Q: What does scattering in proportion to the density of states in r²SCAN with spin-orbit coupling give for Zn2AuInO4 (R3m, #160) (temperature: 300)?
A: The thermopower of the undoped material at room temperature with DOS-proportional scattering is -163 μV K⁻¹.

Task: estimate the r²SCAN+U result for Cu8MnTa10F60 (P-1) (remark: the magnetic order is undecided).
Answer: maximum local moment m_max 4.24 μ_B, magnetization 0.03 T and energy of the lowest non-ferromagnetic order relative to the ferromagnetic state 0.0 meV per magnetic atom

Q: What does r²SCAN give for Sr2YBiSe5 (P-1)?
A: The theoretical Eg is 2.47 eV.

Q: What does r²SCAN give for Al5Ta4O9 (P-3, #147) (no spin)?
A: The theoretical Eg is 0.00 eV.

Task: estimate the r²SCAN result for YMo2N5 (Cmce, #64).
Answer: theoretical Eg 0.14 eV

Task: estimate the r²SCAN+rVV10 result for Au5SbS4 (P21/c, #14).
Answer: cell volume per atom 22.9 Å^3/atom

Q: What does r²SCAN give for K2ReCl2F4 (P21/m, #11) (remark: the magnetic order is undecided)?
A: The maximum local moment m_max is 1.42 μ_B, the magnetization is 0.00 T and the energy of the lowest non-ferromagnetic order relative to the ferromagnetic state is 0.0 meV per magnetic atom.

Q: What does spin-polarised G0W0@HSE06 (with r²SCAN+U's spin-orbit coupling added) give for Cu2ZnMn(AsO4)2 (P1, #1)?
A: The conduction-band-edge exchange splitting ΔEex (G₀W₀/HSE06 + SOC) is 0.00 eV, the fundamental gap from one-shot GW on top of HSE06 including spin–orbit effects is 2.29 eV and the E(lowest empty d) − E_CBM (G₀W₀/HSE06 + SOC) is 3.66 eV.